Computed values

Task: estimate the r²SCAN shifted to the HSE06 gap result for Ag2HgGeS4 (Pc).
Answer: computed onset–gap separation (E_onset − E_gap) 0.05 eV, optical absorption edge at 10 μm⁻¹ (direct transitions only) 2.80 eV, direct optical absorption coefficient α at λ = 589 nm 5.8 per μm and ideal solar cell efficiency for a 0.5 μm thick absorber with direct absorption only 29.4 %

Task: estimate the r²SCAN+U+rVV10 shifted to the HSE06 gap result for KVBrCl₄ (C2/m, no. 12).
Answer: computed onset–gap separation (E_onset − E_gap) 0.17 eV, optical absorption edge at 10 μm⁻¹ (direct transitions only) 3.14 eV, direct optical absorption coefficient α at λ = 589 nm 0.00 per μm and ideal solar cell efficiency for a 0.5 μm thick absorber with direct absorption only 12.6 %

Q: What does r²SCAN shifted to the HSE06 gap give for Li₆ReO₆ (P1̄, no. 2)?
A: The computed onset–gap separation (E_onset − E_gap) is 0.10 eV, the optical absorption edge at 10 μm⁻¹ (direct transitions only) is 1.78 eV, the direct optical absorption coefficient α at λ = 589 nm is 13 per μm and the ideal solar cell efficiency for a 0.5 μm thick absorber with direct absorption only is 16.3 %.

Task: estimate the r²SCAN+rVV10 shifted to the HSE06 gap result for Janus SnSeS (P3m1).
Answer: computed onset–gap separation (E_onset − E_gap) 0.58 eV, optical absorption edge at 10 μm⁻¹ (direct transitions only) 2.49 eV, direct optical absorption coefficient α at λ = 589 nm 0.00 per μm and ideal solar cell efficiency for a 0.5 μm thick absorber with direct absorption only 12.5 %

Task: estimate the r²SCAN shifted to the HSE06 gap result for AuP₂O₆ (C2/c, no. 15).
Answer: computed onset–gap separation (E_onset − E_gap) 0.10 eV, optical absorption edge at 10 μm⁻¹ (direct transitions only) 2.73 eV, direct optical absorption coefficient α at λ = 589 nm 0.00 per μm and ideal solar cell efficiency for a 0.5 μm thick absorber with direct absorption only 1.6 %

Q: What does r²SCAN shifted to the HSE06 gap give for Ba₂AgCuSe₂F₂ (P4̄m2, no. 115)?
A: The computed onset–gap separation (E_onset − E_gap) is 0.04 eV, the optical absorption edge at 10 μm⁻¹ (direct transitions only) is 3.51 eV, the direct optical absorption coefficient α at λ = 589 nm is 0.00 per μm and the ideal solar cell efficiency for a 0.5 μm thick absorber with direct absorption only is 12.6 %.

Task: estimate the r²SCAN+U shifted to the HSE06 gap result for Ni₅(PO₄)₄ (P1̄, no. 2).
Answer: computed onset–gap separation (E_onset − E_gap) 0.01 eV, optical absorption edge at 10 μm⁻¹ (direct transitions only) 1.34 eV, direct optical absorption coefficient α at λ = 589 nm 13 per μm and ideal solar cell efficiency for a 0.5 μm thick absorber with direct absorption only 32.7 %

Task: estimate the r²SCAN+rVV10 shifted to the HSE06 gap result for Ca₂MgSbAs (Cmc2₁, no. 36).
Answer: computed onset–gap separation (E_onset − E_gap) 0.16 eV, optical absorption edge at 10 μm⁻¹ (direct transitions only) 2.71 eV, direct optical absorption coefficient α at λ = 589 nm 3.0 per μm and ideal solar cell efficiency for a 0.5 μm thick absorber with direct absorption only 22.8 %

Task: estimate the r²SCAN+U+rVV10 shifted to the HSE06 gap result for RbIn₂TiI₆ (P1, no. 1).
Answer: computed onset–gap separation (E_onset − E_gap) 0.04 eV, optical absorption edge at 10 μm⁻¹ (direct transitions only) 1.92 eV, direct optical absorption coefficient α at λ = 589 nm 8.4 per μm and ideal solar cell efficiency for a 0.5 μm thick absorber with direct absorption only 27.6 %

Task: estimate the r²SCAN+rVV10 shifted to the HSE06 gap result for C₁₈H₁₁N₃O₂ (P1, no. 1).
Answer: computed onset–gap separation (E_onset − E_gap) 0.00 eV, optical absorption edge at 10 μm⁻¹ (direct transitions only) 2.12 eV and ideal solar cell efficiency for a 0.5 μm thick absorber with direct absorption only 20.9 %

Task: estimate the r²SCAN shifted to the HSE06 gap result for AgAs₂ (P2₁/c, no. 14).
Answer: computed onset–gap separation (E_onset − E_gap) 0.37 eV, optical absorption edge at 10 μm⁻¹ (direct transitions only) 1.44 eV, direct optical absorption coefficient α at λ = 589 nm 27 per μm and ideal solar cell efficiency for a 0.5 μm thick absorber with direct absorption only 22.2 %

Q: What does r²SCAN shifted to the HSE06 gap give for Ti3Au4Sn4 (I-42m)?
A: The computed onset–gap separation (E_onset − E_gap) is 0.54 eV, the optical absorption edge at 10 μm⁻¹ (direct transitions only) is 1.27 eV, the direct optical absorption coefficient α at λ = 589 nm is 54 per μm and the ideal solar cell efficiency for a 0.5 μm thick absorber with direct absorption only is 12.7 %.

Q: What does r²SCAN+rVV10 shifted to the HSE06 gap give for ZnIn2Se4 (I-4)?
A: The computed onset–gap separation (E_onset − E_gap) is 0.04 eV, the optical absorption edge at 10 μm⁻¹ (direct transitions only) is 3.04 eV, the direct optical absorption coefficient α at λ = 589 nm is 2.7 per μm and the ideal solar cell efficiency for a 0.5 μm thick absorber with direct absorption only is 22.3 %.

Task: estimate the r²SCAN shifted to the HSE06 gap result for Ag2PHSe4 (P1).
Answer: computed onset–gap separation (E_onset − E_gap) 0.40 eV, optical absorption edge at 10 μm⁻¹ (direct transitions only) 2.73 eV, direct optical absorption coefficient α at λ = 589 nm 0.16 per μm and ideal solar cell efficiency for a 0.5 μm thick absorber with direct absorption only 14.6 %

Q: What does r²SCAN+U shifted to the HSE06 gap give for LaTi3O7 (P21/m)?
A: The computed onset–gap separation (E_onset − E_gap) is 0.08 eV, the optical absorption edge at 10 μm⁻¹ (direct transitions only) is 1.46 eV, the direct optical absorption coefficient α at λ = 589 nm is 20 per μm and the ideal solar cell efficiency for a 0.5 μm thick absorber with direct absorption only is 29.7 %.

Task: estimate the r²SCAN+rVV10 shifted to the HSE06 gap result for Sb₂Se₃ (R3̄c, no. 167).
Answer: computed onset–gap separation (E_onset − E_gap) 0.32 eV, optical absorption edge at 10 μm⁻¹ (direct transitions only) 1.36 eV, direct optical absorption coefficient α at λ = 589 nm 51 per μm and ideal solar cell efficiency for a 0.5 μm thick absorber with direct absorption only 5.8 %

Q: What does r²SCAN+rVV10 shifted to the HSE06 gap give for BaTbAgTe₃ (Cmcm, no. 63) (remark: 4f levels left out)?
A: The computed onset–gap separation (E_onset − E_gap) is 0.42 eV, the optical absorption edge at 10 μm⁻¹ (direct transitions only) is 2.92 eV, the direct optical absorption coefficient α at λ = 589 nm is 1.6 per μm and the ideal solar cell efficiency for a 0.5 μm thick absorber with direct absorption only is 17.6 %.

Task: estimate the r²SCAN+rVV10 shifted to the HSE06 gap result for KCmTe₂ (R3̄m, no. 166).
Answer: computed onset–gap separation (E_onset − E_gap) 0.12 eV, optical absorption edge at 10 μm⁻¹ (direct transitions only) 2.78 eV, direct optical absorption coefficient α at λ = 589 nm 0.99 per μm and ideal solar cell efficiency for a 0.5 μm thick absorber with direct absorption only 19.6 %

Q: What does r²SCAN+rVV10 shifted to the HSE06 gap give for Rb₂BaPaS₄ (P2/m, no. 10)?
A: The computed onset–gap separation (E_onset − E_gap) is 0.15 eV, the optical absorption edge at 10 μm⁻¹ (direct transitions only) is 4.70 eV, the direct optical absorption coefficient α at λ = 589 nm is 0.00 per μm and the ideal solar cell efficiency for a 0.5 μm thick absorber with direct absorption only is 13.7 %.

Task: estimate the r²SCAN+rVV10 shifted to the HSE06 gap result for Rb2HfTeS2 (Cmcm).
Answer: computed onset–gap separation (E_onset − E_gap) 0.50 eV, optical absorption edge at 10 μm⁻¹ (direct transitions only) 2.92 eV, direct optical absorption coefficient α at λ = 589 nm 0.00 per μm and ideal solar cell efficiency for a 0.5 μm thick absorber with direct absorption only 8.9 %

Q: What does r²SCAN shifted to the HSE06 gap give for wurtzite Ge₀.₅Si₀.₅?
A: The computed onset–gap separation (E_onset − E_gap) is 1.37 eV, the optical absorption edge at 10 μm⁻¹ (direct transitions only) is 2.75 eV, the direct optical absorption coefficient α at λ = 589 nm is 0.13 per μm and the ideal solar cell efficiency for a 0.5 μm thick absorber with direct absorption only is 5.6 %.

Task: estimate the r²SCAN shifted to the HSE06 gap result for LaPuO₂Te (I4mm, no. 107).
Answer: computed onset–gap separation (E_onset − E_gap) 0.07 eV, optical absorption edge at 10 μm⁻¹ (direct transitions only) 2.56 eV, direct optical absorption coefficient α at λ = 589 nm 0.00 per μm and ideal solar cell efficiency for a 0.5 μm thick absorber with direct absorption only 14.1 %

Task: estimate the r²SCAN+rVV10 shifted to the HSE06 gap result for Ca₂InGaSe₅ (Cmc2₁, no. 36).
Answer: computed onset–gap separation (E_onset − E_gap) 0.25 eV, optical absorption edge at 10 μm⁻¹ (direct transitions only) 2.86 eV, direct optical absorption coefficient α at λ = 589 nm 0.00 per μm and ideal solar cell efficiency for a 0.5 μm thick absorber with direct absorption only 15.2 %

Task: estimate the r²SCAN+rVV10 shifted to the HSE06 gap result for CeYBr5 (P21/m).
Answer: computed onset–gap separation (E_onset − E_gap) 0.40 eV, optical absorption edge at 10 μm⁻¹ (direct transitions only) 1.19 eV, direct optical absorption coefficient α at λ = 589 nm 8.2 per μm and ideal solar cell efficiency for a 0.5 μm thick absorber with direct absorption only 16.7 %

Q: What does r²SCAN+rVV10 shifted to the HSE06 gap give for CsNaPdSb₂ (Cmcm, no. 63)?
A: The computed onset–gap separation (E_onset − E_gap) is 0.02 eV, the optical absorption edge at 10 μm⁻¹ (direct transitions only) is 1.26 eV, the direct optical absorption coefficient α at λ = 589 nm is 45 per μm and the ideal solar cell efficiency for a 0.5 μm thick absorber with direct absorption only is 31.4 %.

Task: estimate the r²SCAN+rVV10 shifted to the HSE06 gap result for CsTlAsH (P3m1, no. 156).
Answer: computed onset–gap separation (E_onset − E_gap) 0.45 eV, optical absorption edge at 10 μm⁻¹ (direct transitions only) 2.15 eV, direct optical absorption coefficient α at λ = 589 nm 8.4 per μm and ideal solar cell efficiency for a 0.5 μm thick absorber with direct absorption only 19.3 %

Task: estimate the r²SCAN+rVV10 shifted to the HSE06 gap result for Ba2CaBi2 (Cmc21).
Answer: computed onset–gap separation (E_onset − E_gap) 0.13 eV, optical absorption edge at 10 μm⁻¹ (direct transitions only) 2.16 eV, direct optical absorption coefficient α at λ = 589 nm 7.9 per μm and ideal solar cell efficiency for a 0.5 μm thick absorber with direct absorption only 28.1 %

Q: What does r²SCAN+rVV10 shifted to the HSE06 gap give for K₂UAs₂Se₆ (P1̄, no. 2)?
A: The computed onset–gap separation (E_onset − E_gap) is 0.03 eV, the optical absorption edge at 10 μm⁻¹ (direct transitions only) is 3.42 eV, the direct optical absorption coefficient α at λ = 589 nm is 0.00 per μm and the ideal solar cell efficiency for a 0.5 μm thick absorber with direct absorption only is 7.7 %.

Task: estimate the r²SCAN+rVV10 shifted to the HSE06 gap result for PbS (P63/m).
Answer: computed onset–gap separation (E_onset − E_gap) 0.31 eV, optical absorption edge at 10 μm⁻¹ (direct transitions only) 2.35 eV, direct optical absorption coefficient α at λ = 589 nm 0.00 per μm and ideal solar cell efficiency for a 0.5 μm thick absorber with direct absorption only 14.3 %

Q: What does r²SCAN+rVV10 shifted to the HSE06 gap give for SrPuH2Cl8 (C2/m)?
A: The computed onset–gap separation (E_onset − E_gap) is 0.83 eV, the optical absorption edge at 10 μm⁻¹ (direct transitions only) is 5.01 eV, the direct optical absorption coefficient α at λ = 589 nm is 0.00 per μm and the ideal solar cell efficiency for a 0.5 μm thick absorber with direct absorption only is 3.0 %.

Q: What does r²SCAN shifted to the HSE06 gap give for Li6TlIrO6 (R-3m)?
A: The computed onset–gap separation (E_onset − E_gap) is 0.09 eV, the optical absorption edge at 10 μm⁻¹ (direct transitions only) is 1.63 eV, the direct optical absorption coefficient α at λ = 589 nm is 10 per μm and the ideal solar cell efficiency for a 0.5 μm thick absorber with direct absorption only is 26.1 %.

Task: estimate the r²SCAN+rVV10 shifted to the HSE06 gap result for Sn₃S₄ (C2/m, no. 12).
Answer: computed onset–gap separation (E_onset − E_gap) 0.01 eV, optical absorption edge at 10 μm⁻¹ (direct transitions only) 1.59 eV, direct optical absorption coefficient α at λ = 589 nm 25 per μm and ideal solar cell efficiency for a 0.5 μm thick absorber with direct absorption only 23.9 %